Al5Sb4Bi (space group R3m)
functional: DFT (PBE)
calculated band-gap energy: 0.70 eV

HfZr2GeO8 (space group P-4m2), 2.5 GPa
functional: DFT (PBE)
cell parameter a: 3.536 Å
c lattice constant: 10.64 Å
crystallographic density Dx: 7.013 g/cm^3
mean distance to the closest neighbouring atom: 2.015 Å
minimum first-shell coordination distance d_min of O: 1.975 Å
longest O bond length in the first coordination shell: 2.036 Å

SnWO5 (space group I4mm), 20 GPa
functional: HSE06@PBE
calculated minimum direct energy gap: 1.685 eV

Ga2AlN3 (space group P3m1), +2% equibiaxial strain in (11-20)
functional: DFT (PBEsol)
reciprocal of the direction-averaged inverse hole effective mass: 0.553 m0
energy relative to the unstrained structure: 10.59 meV per atom
mean in-plane stress σ∥ (positive = tensile): 7.699 GPa

SrAl2ZrO6 (space group I-42m)
functional: r2SCAN meta-GGA
electron band mass: 1.22 m0

TaRuRhAl (space group P4mm)
functional: DFT (PBEsol)
V/N: 14.4 Å³ per atom

glaserite-type K3NaSe2O8 (space group P-3m1)
functional: HSE06@PBE
calculated minimum direct energy gap: 5.975 eV

ordered Ga0.8Al0.2P (space group I-4)
functional: PW91
remark: doubtful: it includes the strain energy of another functional's geometry
E_form: -0.46 eV atom⁻¹

CuCo2InO4 (space group C2/m)
functional: DFT (PBE)
calculated band-gap energy: 0.00 eV

ZrSSe, sheet, -1.5% biaxial strain in its plane
functional: WC
E_vac − E_VBM: 5.63 eV

In2GaSb3 (space group P3m1)
functional: PET-OMat-S (machine-learned potential)
remark: without LO-TO splitting
ω_max(Γ): 191 cm^-1

Sc3Ga2AlN6 (space group Cm), at 4 GPa
functional: PET-OMat-S (machine-learned potential)
V/N: 12.3 Å³ per atom

Ca3ZnF8 (space group Cmmm), -3.6% equibiaxial strain in (100)
functional: PBE+U
remark: doubtful
reciprocal of the direction-averaged inverse hole effective mass: 5.774 m0

SnGeSi2O8 (space group Pm), -1.5% equibiaxial strain in (001)
functional: rigid-ion Morse (force field)
energy relative to the unstrained structure: 6.077 meV per atom
mean in-plane stress σ∥ (positive = tensile): -6.994 GPa

Hf2ZrCP (space group R3m)
functional: PET-MAD-S 1.6 (machine-learned potential)
bulk modulus B0: 131 GPa

ordered Hf0.25Ti0.75Si (space group P2_1/m), +1.5% equibiaxial strain in (001)
functional: DFT (PBE)
V/N: 15.9 Å³ per atom

HfSSe (space group P2/m)
functional: rev-vdW-DF2
remark: without LO-TO splitting
ω_max(Γ): 308 cm^-1

Sn3P2 (space group Pn-3m), using the Zn3P2 cell parameters
functional: DFT-LDA
remark: doubtful
mean density of states in a window of roughly ±0.2 eV centred on EF: 0.335 states/eV per atom

La2PtAu (space group Amm2)
functional: DFT (PBEsol)
V/N: 25.4 Å³ per atom

cubic PbTiO3 (space group Pm-3m)
functional: PBE+U
calculated minimum direct energy gap: 1.957 eV

Zn3STe2 (space group P3m1)
functional: DFT (PBE)
V/N: 26.6 Å³ per atom

HfTiO4 (space group I-4m2), -1% biaxial strain in the (001) plane
functional: GW (G0W0 from PBE)
calculated minimum direct energy gap: 4.381 eV

ScBi2SbS6 (space group R3m)
functional: DFT-LDA
V/N: 22.9 Å³ per atom

Zn2HfSnO6 (space group R3), at 8 GPa
functional: DFT (PBEsol)
V/N: 10.9 Å³ per atom

InGa2AlO6 (space group R3), +3% [1-100] uniaxial strain, lateral dimensions fixed
functional: DFT (PBEsol)
mean distance to the closest neighbouring atom: 1.950 Å
minimum first-shell coordination distance d_min of In: 2.095 Å
longest In bond length in the first coordination shell: 2.305 Å

VTaO4 (space group Cmc21)
functional: PBE+U
electron band mass: 1.28 m0

CaZnO2 (space group P-4m2)
functional: MACE-MPA-0+D3(BJ) (machine-learned potential)
remark: without LO-TO splitting
ω_max(Γ): 475 cm^-1

CuMnAs (space group Pmm2)
functional: DFT (PBE)
magnetization M: 0.94 μB per atom

BiAs (space group P63/mmc)
functional: DFT (PBE)
remark: doubtful
mean density of states in a window of roughly ±0.2 eV centred on EF: 0.331 states/eV per atom

SnTe2 (space group Fd-3m)
functional: AM05
mean density of states in a window of roughly ±0.4 eV centred on EF: 0.626 states/eV per atom

AlB2N2Sb (space group Cm)
functional: DFT-LDA
E_form: -0.29 eV atom⁻¹

Sb4GaVSe10 (space group Cm)
functional: DFT (PBE)
crystallographic density Dx: 4.901 g/cm^3
mean distance to the closest neighbouring atom: 2.498 Å
cell parameter a: 7.351 Å
lattice constant b: 18.69 Å
c lattice constant: 6.895 Å
conventional unit cell angle β: 91.21 °